Calculated properties

r2SCAN+rVV10 with HSE06 band edges gives Sb on the Ge site in orthorhombic Hg2GeO4 [Fddd] a (+1/0) donor level above the valence band of 2.24 eV and a (+1/0) donor level below the conduction band of 0.04 eV.
r2SCAN+rVV10 predicts that InSb (111)A grown on Al5C3N (0001) has an interface dipole of 0.78 eV.
r2SCAN with HSE06 band edges predicts that Ba on Ni's site in 2H-BaNiO3 [P63/mmc] (in the growth that favours it most) (remark: further charges may be stable) has a formation energy (E_F = E_g/2) of 6.24 eV.
revTPSS gives cubic K [Im-3m] a c33 of 3.9 GPa.
r2SCAN+rVV10 with HSE06 band edges predicts that InGaP2 (001) [zincblende (100)] grown on PtP2 (100) (remark: this method missed its lab check) has a VBO (InGaP2 − PtP2) of -0.12 eV and a CBO (InGaP2 − PtP2) of -0.06 eV.
r2SCAN+rVV10 with HSE06 band edges predicts that TaS2 (0001) on a ZnSb (001) substrate (remark: this method failed a lab check: a barrier's change between two metals on one substrate) has an E_c − E_F at the interface of 0.47 eV and an E_F − E_v at the interface of 0.11 eV.
r2SCAN gives trigonal Sc3Pd2Pt [P-3m1] a zz component of the Pt electric-field-gradient tensor in its principal axis system of 0.54 ×10²¹ V/m² and an asymmetry parameter of the electric field gradient at Pt of 0.00.
r2SCAN+rVV10 predicts that Ba6Au2Ga [Fmmm] has a ρλ product along the least favorable axis of 72.3 ×10⁻¹⁶ Ω m².
r2SCAN+rVV10 gives monoclinic Rb2AcUSe4 [P2/m] a local magnetic moment on U of 2.72 μ_B.
r2SCAN+SOC gives monoclinic Ni8Pt2Ge [C2/m] a m_orb(Pt) for M ∥ [101] of 0.073 μ_B and a μ_orb of Pt (spins ∥ [−0.08 0 1]) of 0.084 μ_B.
r2SCAN+SOC predicts that tetragonal Fr4CrTe4 [I-42m] has a m_orb(Cr) for M ∥ [110] of -0.014 μ_B, a m_orb(Te) for M ∥ [110] of 0.013 μ_B, a m_orb(Cr) for M ∥ [1 −1 0] of -0.014 μ_B and a m_orb(Te) for M ∥ [1 −1 0] of 0.013 μ_B.
r2SCAN predicts that Y3RhPt2AlSn2 [Amm2] has a zz component of the Pt electric-field-gradient tensor in its principal axis system of 43.7 ×10²¹ V/m² and an asymmetry parameter of the electric field gradient at Pt of 0.27.
r2SCAN+rVV10 gives AuHg3Br [R-3m] a zz component of the Au electric-field-gradient tensor in its principal axis system of 22.7 ×10²¹ V/m², an asymmetry parameter of the electric field gradient at Au of 0.00, an Au quadrupolar coupling constant C_Q (absolute value) of 300 MHz, a highest Au NQR frequency of 150 MHz, a zz component of the Hg electric-field-gradient tensor in its principal axis system of -39.7 ×10²¹ V/m² and an asymmetry parameter of the electric field gradient at Hg of 0.26.
r2SCAN+SOC predicts that p-type transport in trigonal AsTe [P-3m1] (remark: The undoped crystal's own electrons and holes change the coefficient by 10 μV/K or more up to 10¹⁹ per cm³ at 300 K, up to 10²⁰ at 600 K and up to 10²⁰ at 900 K, and the second set's often at heavier doping and lower temperature too. Those values, of which some even have their sign reversed, hang on the overlap, and on giving electrons and holes the same relaxation time. r2SCAN can close a real gap) has a S (300 K, doping 1e+19 cm⁻³) of -2 μV K⁻¹.
r2SCAN with HSE06 band edges gives Mn on Nb's site in Sr4Nb2O9 [P63/m] (in the growth that favours it most) a formation energy at the VBM for charge state 0 of 1.59 eV, a formation energy at the VBM for charge state -1 of 3.42 eV and a formation energy at the VBM for charge state -2 of 7.90 eV.
r2SCAN with HSE06 band edges predicts that W on Zn's site in ZnWO3F2 [Cmcm] (remark: further charges may be stable) has a zero-phonon line energy E_ZPL for capture of a hole by the defect with charge +3 of 2.98 eV, a Franck–Condon relaxation energy on hole trapping by the +3 charge state of 1.82 eV, a mean phonon energy ħω for hole capture at q = +3 of 52 meV, a classical NMP hole-capture barrier (initial charge state +3) of 0.19 eV, a peak photon energy emitted if hole capture by the +3 charge state is radiative of 1.16 eV and an emission FWHM at 300 K for hole capture in charge state +3 of 0.83 eV.
r2SCAN gives Mn3Pd2Au [P4/mmm] a zz component of the Au electric-field-gradient tensor in its principal axis system of -0.95 ×10²¹ V/m² and an asymmetry parameter of the electric field gradient at Au of 0.00.
r2SCAN gives monoclinic PdAuF5 [C2/c] a zz component of the Au electric-field-gradient tensor in its principal axis system of -10.8 ×10²¹ V/m², an asymmetry parameter of the electric field gradient at Au of 0.83, an Au quadrupolar coupling constant C_Q (absolute value) of 143 MHz and a highest Au NQR frequency of 79.3 MHz.
G0W0 and the Bethe-Salpeter equation, for the lowest exciton, which may be dark or indirect predicts that CuNb3O8 [P21/c] (on the r2SCAN structure) (remark: estimated for the indirect exciton, with the direct one at 1.01 eV) has a calculated optical (excitonic) gap of 0.96 eV. When it is measured, the band gap is 1.3 eV (300 K).
r2SCAN predicts that orthorhombic Ba3MgAg [Cmcm] has a ρλ product along the least favorable axis of 68.6 ×10⁻¹⁶ Ω m².
r2SCAN predicts that cubic TaNbVMo [F-43m] has a Curie–Weiss temperature of -212 K.
r2SCAN+SOC predicts that tetragonal LaCoAsN [P4/nmm] has an anisotropy constant K of -0.27 MJ/m³ and a magnetic anisotropy energy (MAE) of -0.11 meV per magnetic atom.
r2SCAN+SOC gives Na2GaMoF8 [Cmmm] an anisotropy constant K of 0.73 MJ/m³, a magnetic anisotropy energy (MAE) of 0.72 meV per magnetic atom, a magnetocrystalline anisotropy field μ₀H_A of 8.3 T, a magnetic hardness parameter κ of 4.33 and a theoretical limit of the magnetic energy product (BH)_max of 10 kJ/m³.
r2SCAN gives orthorhombic Cu5Au [Amm2] a zz component of the Au electric-field-gradient tensor in its principal axis system of -10.2 ×10²¹ V/m², an asymmetry parameter of the electric field gradient at Au of 0.00, an Au quadrupolar coupling constant C_Q (absolute value) of 135 MHz and a highest Au NQR frequency of 67.4 MHz.